DFT results

Calculations on the reaction Ir(EtCp)(chd)* → Ir(cyclo[CH2CHCHCHCHCH])(EtCp)* + H* on Ir(111) precovered with 5.6 NH per nm² (1.61 nm² cell, chd: 1,3-cyclohexadiene) with optB88-vdW//rev-vdW-DF2 (remark: the same calculation in rev-vdW-DF2 missed its lab check on clean surfaces' barriers; the layer rearranges into a lower form than its reference; counts from the reactant's rearranged layer; the search may have missed a lower arrangement of the layer) yield a reaction barrier measured from the adsorbed reactant of 1.14 eV.

With ωB97M(2) with measured sublimation enthalpies and rev-vdW-DF2's formation energy of the solid, we obtain for the reaction Co(iPr-amd)2(g) + Si2H6(g) → CoSi2(s) + 4 CH3CCH(g) + 2 CH3CN(g) + 9 H2(g) + N2(g) (iPr-amd: N,N'-diisopropylacetamidinate) (remark: the same calculation in ωB97M-V missed its lab check) a ΔH_298K for the reaction of 9.02 eV.

Calculations on a C atom (bonded to 3 H and C) of intact adsorbed EtOH on aminated monoclinic HfO2(001) (bridging NH2: 3.8 nm⁻², bridging OH: 3.8 nm⁻²) (surface concentration Γ = 0.95 nm⁻²) with r2SCAN ΔSCF on r2SCAN+rVV10 geometries (remark: its lab check passed, but had no case like this; the surface is metastable, as it has a lower form) yield a C 1s core-level binding energy (CLBE, from the surface's pre-adsorption vacuum level, aligned to one measured peak) of 290.47 eV.

Calculations on a Ga atom (bonded to 5 O at 1.86 to 2.04 Å) (the lower in coupling of 2 such) in amorphous Ga-Zn oxide (Ga:Zn = 5:1) (defect-free, quenched sample 8) with HSE06 on r2SCAN geometries (remark: such values missed their lab check; a learned potential made the glass; the sign means little, as η is near 1) yield a quadrupole interaction constant C_Q of the ⁷¹Ga nucleus of -16.7 MHz.

With r2SCAN, we obtain for an O atom (bonded to 3 In and 1 Ga at 2.07 to 2.23 Å) in amorphous In-Ga-Zn oxide (In:Ga:Zn = 3:2:1) (defect-free, quenched sample 8) (remark: such values missed their lab check; a learned potential made the glass; the sign means little, as η is near 1) a C_Q (e²qQ/h) of ¹⁷O of -2.14 MHz and an asymmetry ηQ of the quadrupole coupling tensor of 0.95.

Calculations on an unsupported 1.24-nm-thick nanosheet with (111) faces, made of TiSi2 (Fddd) (axes labelled so that a is shortest and c longest, 20-layer slab, both surfaces Si-terminated, cut plane 0.28 Å above the next Si layer, 4.4 F atoms/nm² in an ordered overlayer on the upper surface, T = 300 K, transport along [10-1]) with RPBE on rescaled r2SCAN geometries (remark: not checked against measurements; for the clean film: partly reconstructed from the ideal cut) yield a G_bal/G_bal,clean along the same crystal direction of 0.980.

Calculations on Zn0.67Mg0.33O (wurtzite), Al content 12.5% of cation sites, compensating cation vacancies 6.25% of cation sites (stress-free, single Zn23Mg16Al6O48 special quasirandom structure, collective polarization reversal through the hexagonal-BN-like intermediate) with PBEsol (remark: the same calculation in r2SCAN+rVV10 missed its lab check; real films switch at far lower fields) yield an Ec,int from the path's maximum slope, forward direction of 9.7 MV/cm and an intrinsic coercive field for backward switching, from the steepest slope of the energy path of 9.0 MV/cm.

With r2SCAN, we obtain for wurtzite ZnO with Li on 8.33% of the cation sites and compensating vacancies on 4.17% of the O sites (stress-free, one quasi-random Zn44Li4O46 cell, lowest unconstrained path found for polarization reversal in 48 formula units) (remark: not checked against measurements) an energy barrier for polarization reversal of 46.9 meV per formula unit.

With HSE06, we obtain for Au on the Ti site (Au(Ti)) in rutile TiO2 (total spin moment of 0 μB in the -1 charge state and 1 μB in the -2 charge state) (remark: depends on the cell's size; a lower state was found; such barriers missed their lab check, and real ones can be far lower) a Marcus barrier for conduction-band electron capture by the -1 charge state of 0.00 eV.

With LAK on r2SCAN geometries, we obtain for an O atom (bonded to 2 In and 1 Ga; 3.56 Å from the defect) at interstitial H (charge -1; as H on metal; nearest metals Ga at 1.6 Å, In at 2.4 Å, In at 3.1 Å, In at 3.3 Å and Ga at 3.6 Å) in indium gallium oxide (amorphous, 3 In per 1 Ga) (remark: such values missed their lab check; a learned potential made the glass; usually not the lowest form at this charge; includes a lasting rearrangement of the glass) a C_Q (e²qQ/h) of ¹⁷O of 5.15 MHz.

Calculations on the reaction Al(CH3CH(CH2)CH3)3Cl* + Co(tmeda)Cl* → Co(CH3CH(CH2)CH3)(tmeda)Cl* + Al(CH3CH(CH2)CH3)2Cl* on Al/Co-terminated CoAl(110) (tmeda: tetramethylethylenediamine) with r2SCAN+rVV10//rev-vdW-DF2 (remark: this method puts whole depositions too far uphill; the energy of spin polarization is rev-vdW-DF2's; a bond is so stretched that an adsorbate may be little more than its pieces; the slab's lower magnetic state isn't used) yield a ΔEr (each adsorbed species calculated separately) of -0.34 eV.

With DD-PBE0 on HSE06 geometries, we obtain for Nb on Zr's site next to Sc on Zr's site in monoclinic ZrO2 (P21/c) (charge -1, spin 1/2, about C1 symmetry, nucleus: Zr with 7 O at 2.04 to 2.29 Å, 3.41 Å from the atom with the most spin) a spin-up minus spin-down electron count in the atom's Voronoi cell of 0.009 electrons.

With r2SCAN, we obtain for a vacancy of Cd next to interstitial H in zinc-blende CdTe (F-43m) (charge -1, C3v symmetry, local vibrational mode: the 2nd highest of 2, a bend or wag of H across its bond to Te, 2-fold degenerate) a proportion of the vibrational mode's kinetic energy localised on the hydrogen of the defect of 0.98.

With r2SCAN on HSE06 geometries, we obtain for N on O's site next to interstitial H in cubic Y2O3 (Ia-3) (charge +1, spin 1/2, about C1 symmetry, nucleus: H with 1 N at 1.04 Å and 3 Y at 2.43 to 2.66 Å, part of the defect, 1.04 Å from the atom with the most spin) (remark: this charge is never the stable one) an isotropic ¹H HFCC a_iso of -44.7 MHz, a ¹H anisotropic hyperfine constant b (A∥ = a + 2b) of 23.6 MHz and a spin-up minus spin-down electron count in the atom's Voronoi cell of 0.040 electrons.

With r2SCAN, we obtain for Al on the In site neighboring N on the O site (Al(In)–N(O)) in bixbyite In2O3 (charge +2, C1 symmetry, atom: the defect's N, with 1 O, 1 Al and 1 In as neighbours) an on-site force constant along the stiffest axis (all other atoms fixed) of 30.1 eV/Å², an on-site IFC (intermediate axis, other atoms fixed) of 15.8 eV/Å² and an on-site IFC (softest axis, other atoms fixed) of 4.24 eV/Å².

With r2SCAN+rVV10, we obtain for the reaction GeH3SiH3(g) + H* → GeH3* + SiH4(g) (exchange with a surface group; the molecule's Ge atom gives one of its own H atoms to the leaving group, and takes the surface's) at a surface Ge atom on H/Ge(110) (1.36 nm² surface cell) a d(Ge-Ge) of the new bond, product of 2.43 Å and an interatomic distance of the newly created Ge-H bond in the reaction product of 1.52 Å.

Calculations on an O atom (neighbours Zn at 2.01 Å (which has 5 O), In at 2.10 Å (6 O), In at 2.10 Å (5 O), In at 2.27 Å (6 O)) in amorphous In-Ga-Zn oxide (In:Ga:Zn = 5:1:3) (defect-free, quenched sample 6, 1 eV broadening, energy scale calibrated to ZnO's measured peak) with r2SCAN with half a core hole (remark: such values missed their lab check; a learned potential made the glass) yield a photon energy at which the O K-edge absorption cross section first reaches 0.25 Mb of 531.25 eV, an O K-edge XAS centroid (528–548 eV) of 538.97 eV, an O K-edge XAS peak position (1st of 4 peaks) of 533.1 eV, an energy position of oxygen K-edge XANES peak 2 of 4 of 537.3 eV, an energy position of peak 3 of 4 in the O K-edge absorption spectrum of 540.7 eV and an O K-edge XANES peak energy (peak 4 of 4) of 543.4 eV.

With harmonic transition-state theory on r2SCAN+rVV10//rev-vdW-DF2, we obtain for the reaction Rh(hfac)(CO)2* → Rh(CO)2* + hfac* on Rh(111) precovered with 2.5 I per nm² (1.57 nm² cell, hfac: hexafluoroacetylacetonate) (remark: the same calculation in rev-vdW-DF2 missed its lab check on clean surfaces' barriers; a ligand is bound by another atom than usual; the barrier may be too high, as the path starts above the reactants' lowest state; the slab's lower magnetic state isn't used) a log10 of the reverse rate constant in s⁻¹ at 300 °C, per site at unit coverages of 2.4.

Calculations on the reactant complex of the gas-phase insertion Ta(CH3)3Cl2 + SiCl2 → Ta(SiCl3)(CH3)3Cl (singlet) with PW6B95-D3(BJ)//ωB97X-D3(BJ) (remark: not checked against measurements) yield an enthalpy change from the free reactants at 298 K of -20.6 kJ/mol.

Calculations on Mo(NH3)(PF3)4 on β-Mo2N(001) with both Mo and N atoms in the terminating layer with rev-vdW-DF2 (remark: this method missed its lab check; some starts fell apart, so it may be short-lived) yield an E_f [Mo(s)/HF(g)/PH3(g)/NH3(g)/H2(g) references] of -9.68 eV.

Calculations on the reaction O-H* + O-Ga(NMe2)2* → (O)2Ga(NMe2)* + HNMe2 (later ligand exchange; following O-H* + Ga(NMe2)3 → O-Ga(NMe2)2* + HNMe2; the grafted Ga is bonded to one O and one OH of the surface) on hydroxylated beta-Ga2O3 (010) surface with 5.8 terminal and 5.8 bridging OH groups per square nanometre (1.37 nm² surface cell) with r2SCAN+rVV10 (remark: this method missed its lab check on barriers; other bonds change too) yield an activation energy from an intermediate of 0.39 eV, a reverse barrier relative to an intermediate state of 0.18 eV and an energetic span of the reaction path, desorption included (largest rise from any state to a later one) of 1.11 eV.

With rev-vdW-DF2//r2SCAN+rVV10, we obtain for the etch step (*O)SiCl3 + Cl2(g) → *OCl + SiCl4(g) (Cl2 breaking the last Si-O back bond; once the site has reacted with 2 HCl) on amorphous SiO2 with a surface OH density of 4.1 nm⁻² (central Si with r(Si–O) = 1.61 Å and r(Si–Cl) = 2.01, 2.03, 2.04 Å before reaction, scissile bond 1.61 Å, A_cell = 1.45 nm²) (remark: not checked against measurements; one patch of a glass that a learned potential made; one site of one small amorphous model; the surface is metastable, as it has a lower form) a reactant adsorption energy (negative if bound) of -0.26 eV, an overall reaction energy (isolated reactants to isolated products) of 1.36 eV, a net energy change from separated reactants to separated products at the best site located of 1.26 eV, an energy of the adsorbed products relative to the separated reactants of 1.01 eV and a desorption energy of the gas-phase product of 0.35 eV.

Calculations on H_i defect in amorphous In-W-Zn oxide, cation ratio In:W:Zn = 3:1:2 (structure 3, 155 atoms per cell) with DD-PBE0 + transition-state theory with r2SCAN prefactors (remark: a learned potential made the glass; the activation energy is too high, to judge by measurements on In-Ga-Zn oxides) yield an Arrhenius Ea of defect diffusivity D, charge +1, 100–400 °C of 1.27 eV and a log10 D0 (cm²/s), q = +1, 100–400 °C of -1.2.

With PBEsol on HSE06 geometries, we obtain for La on the Al site neighboring an O interstitial (La(Al)–O(i)) in α-Al2O3 (R-3c) (q = +1, S = 1/2, approximately C1 symmetry) a total net spin on aluminum atoms of 0.01 electrons, a total net spin on lanthanum atoms of 0.00 electrons and a total net spin on oxygen atoms of 0.99 electrons.

Calculations on an O atom (bonded to 2 In and 1 Ga; 3.39 Å from the defect) at an O vacancy with one H 5.5 Å away (charge +1; as H on metal; the missing O was bonded to 1 In and 2 Ga; the metals nearest to the vacant site are Ga at 1.8 Å, Ga at 2.1 Å, In at 2.3 Å, Ga at 2.8 Å and Ga at 3.3 Å) in amorphous In-Ga-Zn-O (In:Ga:Zn = 2:3:1) with HSE06 on r2SCAN geometries (remark: such values missed their lab check; a learned potential made the glass) yield a C_Q (e²qQ/h) of ¹⁷O of 4.93 MHz.

With r2SCAN, we obtain for an O atom (bonded to 2 In and 2 Zn; 2.74 Å from the defect) at an O vacancy holding one H (charge -1; as H on metal; the missing O was bonded to 1 In, 1 Ga and 2 Zn; nearest metals In at 1.6 Å, Ga at 1.6 Å, Zn at 2.5 Å, Ga at 2.9 Å and Zn at 2.9 Å) in amorphous In-Ga-Zn-O (In:Ga:Zn = 1:1:2) (remark: such values missed their lab check; a learned potential made the glass; metals trap two of the electrons, and in HSE06 such forms are almost never as stable as charge +1) a C_Q (e²qQ/h) of ¹⁷O of 1.51 MHz and an asymmetry ηQ of the quadrupole coupling tensor of 0.67.

With rev-vdW-DF2, we obtain for the dissociation SiH3N(CH3)2* → N(CH3)2* + SiH3* on the Si-terminated RhSi(011) surface (MnP structure, axis setting b < a < c) precovered with 12.6 Si atoms per nm² (surface cell area 1.58 nm²) (remark: not checked against measurements; the search may have missed a lower arrangement of the layer) a ΔEr (each adsorbed species calculated separately) of -0.56 eV.

Calculations on the reaction Si-O + NH3 → Si-NH2 + H-O of one molecule with one Si-O bond in non-crystalline Zn2SiO4 (one typical bond, r(Si–O) = 1.61 Å, CN(attacked Si) = 4 O, CN(leaving O) = 1 Si + 2 Zn, θ at O = 108°, 143° relative to the bond) with rev-vdW-DF2 on r2SCAN+rVV10 geometries (remark: barely checked against measurements; a learned potential made the glass; other bonds change too; probably about 0.2 eV too low, to judge by coupled cluster on molecules; the search is unsure in glasses with a metal; includes the molecule's move from another atom, where it may react more easily; the attacked bond doesn't fully break) yield an ETS − E(lowest state of the molecule beside the bond) of 1.61 eV.

With LAK on r2SCAN geometries, we obtain for a Zn atom (bonded to 4 O; 3.86 Å from the defect) at interstitial H (charge -1; as a hydroxyl; nearest metals Ga at 2.2 Å, Ga at 2.5 Å, Zn at 2.6 Å, Zn at 2.6 Å and Zn at 2.9 Å) in gallium zinc oxide (amorphous, 1 Ga per 5 Zn) (remark: such values missed their lab check; a learned potential made the glass; it may ionize in a larger cell; metals trap two of the electrons, and in HSE06 such forms are almost never as stable as charge +1) a ⁶⁷Zn C_Q of 23.3 MHz.

Calculations on the first transition state in the aqueous cleavage of the Si-Sb bond of SiH2(OH)-SbH2 (a cluster model of antimony-doped silicon) by water (helped by H3PO4) (3 further explicit waters, etchant at 1 mol/L, direct path with no adduct; at this point: Si-O forms, Si-Sb breaks and H transfer) with B3LYP-D4/C-PCM yield a Si–Sb(leaving group) distance of 3.118 Å, a modulus of the imaginary frequency ωi of 50 cm^-1, a Si···O distance for the bond being formed of 1.740 Å and an attack angle relative to the bond to the leaving group of 178 degrees.

With HISS, we obtain for H_i defect in amorphous Ga-Sn-Zn oxide, cation ratio Ga:Sn:Zn = 1:2:4 (avg. over sites) (remark: a learned potential made the glass; not checked against measurements; a larger cell would probably lower r2SCAN's barrier at some sites) an Ea,min of the single hop from H on metal to hydroxyl, q = -1 of 1.15 eV.

With HSE06 on r2SCAN geometries, we obtain for an In atom (bonded to 5 O; 2.66 Å from the defect) at interstitial H (charge +1; as a hydroxyl; nearest metals Zn at 2.5 Å, In at 2.6 Å, In at 2.7 Å, In at 3.1 Å and Zn at 3.1 Å) in indium zinc oxide (amorphous, 2 In per 1 Zn) (remark: such values missed their lab check, which had only other elements; a learned potential made the glass; includes a lasting rearrangement of the glass) a ¹¹⁵In NQCC (C_Q) of 224 MHz.